DFT results

DFT (PBEsol) run on Heusler TiAlRu2 (space group Fm-3m) finished: bulk modulus B_0 = 229 GPa
optB86b-vdW run on tetragonal TiGe2 (space group I4/mmm) finished: formation energy from the elements = -0.29 eV per atom
DFT (r2SCAN) run on rhombohedral Zr2CN (space group R-3m), at the lattice parameters of Ti2CN finished: DOS near E_F (about ±0.2 eV) = 0.198 states/eV per atom, average Fermi velocity = 9.780 10⁵ m/s
DFT (PBEsol) run on rhombohedral Pb2SSe (space group R-3m), under 4.5 GPa (remark: without LO-TO splitting) finished: maximum zone-center phonon frequency (no LO-TO splitting) = 209 1/cm